Simulation summary

TiNi7BeGa3 (P2/m) | r²SCAN | magnetic moment: 0.00 μB per atom
Y₅N₃F₄ (I4/mmm) | r2SCAN+D4 | magnetic moment: 0.00 μB per atom